Computed values

Within r2SCAN+D3(BJ)-ATM+SOC, triclinic GaScAg₂SSe₃ (P1, No. 1) is found to have a ΔHf of -0.9 eV/atom.

orthorhombic Mo₃Ge₄Si₂ (C222, No. 21) was studied in hybrid DFT (HSE06) (remark: doubtful: it includes the strain energy of another functional's geometry), where its ΔHf equals -0.2 eV/atom.

Within BLYP, hexagonal ZnTi₄C₂Sb (P6̄m2, No. 187) (remark: doubtful: it includes the strain energy of another functional's geometry) is found to have a ΔHf of -0.6 eV/atom.

monoclinic SnZn₂Se₂S₂ (C2, No. 5) was studied in DFT (PBEsol), where its ΔHf equals -0.6 eV/atom.

orthorhombic PtK₂P₂ (Cmcm, No. 63) was studied in SCAN+rVV10, where its ΔHf equals -0.7 eV/atom.

Within DFT (r2SCAN), orthorhombic NiCoB₂ (Pmn2₁, No. 31) is found to have a ΔHf of -0.3 eV/atom.

Within PET-OMAD-S (machine-learned potential), tetragonal AgBaGe₃ (I4mm, No. 107) is found to have a ΔHf of -0.4 eV/atom.

ScPtSn (P63mc) was studied in hybrid DFT (HSE06) (remark: doubtful: it includes the strain energy of another functional's geometry), where its ΔHf equals -1.1 eV/atom.

Within AM05, rhombohedral Mo₂Ti₃Si₂C₇ (R3m, No. 160) (remark: doubtful: it includes the strain energy of another functional's geometry) is found to have a ΔHf of 0.1 eV/atom.

Within r2SCAN+D3(BJ)-ATM, monoclinic tribarium tungstate (Ba₃WO₆) (C2/m, No. 12) (remark: doubtful: it includes the strain energy of another functional's geometry) is found to have a ΔHf of -2.9 eV/atom.

tetragonal MoCs₂F₅ (P4/mmm, No. 123) was studied in DFT-LDA (remark: not the ground state; doubtful: it includes the strain energy of another functional's geometry), where its ΔHf equals -2.7 eV/atom.

monoclinic Al₂Si₂TeS (P2/m, No. 10) was studied in DFT-LDA, where its ΔHf equals -0.4 eV/atom.

Within revTPSS, trigonal ZnCd₂SeTe₂ (P3m1, No. 156) is found to have a ΔHf of -0.4 eV/atom.

ZnAl4P4S (R3m) was studied in vdW-DF2, where its ΔHf equals -0.9 eV/atom.

Within DFT (r2SCAN), tetragonal CdMg₂N₂ (I4/mmm, No. 139) is found to have a ΔHf of -0.4 eV/atom.

Within hybrid DFT (HSE06), SrCoSi (P4/nmm) is found to have a ΔHf of -0.3 eV/atom.

Within DFT (PBEsol), cubic AlAg₄Y (F4̄3m, No. 216) is found to have a ΔHf of -0.2 eV/atom.

Within DFT-LDA, MgBiSbF8 (Cm) is found to have a ΔHf of -2.7 eV/atom.

MgY3O (Pm-3m) was studied in DFT (r2SCAN), where its ΔHf equals -1.3 eV/atom.

Within r2SCAN+D3(BJ)-ATM, tetragonal Li₂RbCsSe₂ (P4mm, No. 99) is found to have a ΔHf of -1.4 eV/atom.

Within PET-MAD-S 1.6 (machine-learned potential), orthorhombic AgCuMo₅Ti (Pmm2, No. 25) is found to have a ΔHf of 0.2 eV/atom.

Within SevenNet-0 (machine-learned potential), tetragonal Hf₃SiO₈ (I4̄2m, No. 121) is found to have a ΔHf of -3.3 eV/atom.

tetragonal ordered PbS₀.₄Se₀.₆ (I4/mmm, No. 139) was studied in AM05, where its ΔHf equals -0.5 eV/atom.

hexagonal NbHfN₂ (P6̄m2, No. 187) (superlattice, 3/3 stacking) was studied in r2SCAN+SOC (remark: doubtful: it includes the strain energy of another functional's geometry), where its ΔHf equals -1.6 eV/atom.